DFT results

When P2SbTe3Y6 (space group C2/m) is calculated with r2SCAN+rVV10, the C44 is 75.8 GPa, the C55 is 40.4 GPa, the C66 is 35.2 GPa, the C15 is 16.8 GPa, the C25 is -9.5 GPa and the C35 is -6.3 GPa. We ran DFT-r2SCAN on Fe14IrMn (space group Cmmm) and found that its Fe–Fe nearest-neighbor distance is 2.45 Å, its closest Fe–Ir contact distance is 2.52 Å and its closest Mn–Fe contact distance is 2.52 Å. We ran r2SCAN+rVV10 on Br3Ca3Sb (space group Pm-3m) and found that its m_e* is 0.52 m_0. We ran r2SCAN+U on Hg2NiO6Po (space group R-3) and found that its Hg 5d projected DOS at the Fermi level (states/eV per Hg atom) is 0.007, its Ni 3d projected DOS at the Fermi level (states/eV per Ni atom) is 0.023, its Po 6p projected DOS at the Fermi level (states/eV per Po atom) is 0.00 and its O 2p projected DOS at the Fermi level (states/eV per O atom) is 0.026. When Ti6IrC4 (space group Cmcm) is calculated with DFT-r2SCAN, the average interband ε₂ between 800 and 2500 nm is 42. When CsH4N2O2P (space group P4_32_12) is calculated with DFT-r2SCAN, the pressure coefficient of the band gap dE_g/dP is 188 meV/GPa, the theoretical band gap volume deformation potential is -4.24 eV, the theoretical direct-gap volume deformation potential a_V is -4.24 eV and the inverse volume compressibility is 22.5 GPa. When Mg5Rh3 (space group Cmmm) is calculated with DFT-r2SCAN, the CIELAB lightness is 82, the CIE 1976 a* coordinate is 0.00, the b* value is 9 and the C* is 9. When ScMgCu4 (space group F-43m) is calculated with DFT-r2SCAN, the reflectance at 450 nm is 60 %, the reflectance at 550 nm is 62 %, the reflectance at 633 nm is 65 % and the reflectance at 650 nm is 65 %.